Calculated properties

Within rigid-ion Morse (force field), BaSrZr2O6 (P4/mmm) (+0.8% uniaxial strain along [100]) is found to have a strain energy per atom of 1.015 meV per atom and an applied uniaxial stress (σ > 0 for tension) of 2.744 GPa.

Ni2AuIn3 (Cccm, no. 66) (at 5 GPa) was studied in PBE, where its mean density of states in a window of roughly ±0.4 eV centred on E_F equals 0.458 states/eV per atom.

SnSi4Ge5 (Imm2) was studied in GFN1-xTB (tight binding), where its K_0 equals 75 GPa.

Measurements on unstrained BaSe (NaCl structure, Fm-3m) find a smallest direct gap of 3.66 eV (2 K, at X). Within PBE0, rock-salt BaSe (Fm-3m) (+1.2% uniaxial strain along [111]) is found to have a calculated smallest valence-to-conduction band gap at the same k-point of 3.773 eV.

Experiment gives unstrained LaAlO3 (perovskite) a band gap of 5.6 eV (d-state bandgap). Within PBE+D3(BJ), cubic lanthanum aluminate (Pm-3m, no. 221) (+1.5% biaxial strain in the (111) plane) is found to have a calculated E_g of 3.46 eV.

Within HSEsol, Cd4ZnSe4Te (R3m) (+1% uniaxial strain along [0001]) is found to have a calculated smallest valence-to-conduction band gap at the same k-point of 0.562 eV.

AgBiPI (R3m) was studied in PBEsol, where its atomic volume equals 25.7 Å³/atom.

CoNiSi4 (R-3m) was studied in PBE, where its mean density of states in a window of roughly ±0.2 eV centred on E_F equals 0.197 states/eV per atom.